| crystal | space group | theory | colour CIELAB (L*) | colour CIELAB (a*) | colour CIELAB (b*) | colour CIELAB (C*) |
|---|---|---|---|---|---|---|
| Sc3Cu4Zn2 | C2/m | r2SCAN meta-GGA | 78 | 3 | 10 | 11 |
| LuNiGe2 | Immm | r2SCAN meta-GGA | 77 | -2 | 3 | 4 |
| HgZnF5 | C2/c | r2SCAN meta-GGA | 59 | -10 | 6 | 12 |
| KHf2S4 | P2/m | r²SCAN+rVV10 | 48 | 2 | -20 | 20 |
| Ca2Ag4InAl3 | P-4m2 | r2SCAN meta-GGA | 89 | -5 | 10 | 11 |
| LaPtIn3 | I4mm | r2SCAN meta-GGA | 78 | 0.00 | 1 | 1 |
| Ba5SrZn6 | Cmmm | r2SCAN meta-GGA | 82 | -2 | -6 | 6 |
| Mg5IrPd4 | P4/mmm | r2SCAN meta-GGA | 82 | 2 | 5 | 5 |